crystal, space group, functional, cell volume per atom [A^3/atom]
Pd₂InGaSn₂, "P4̄m2, #115", DFT (r2SCAN), 21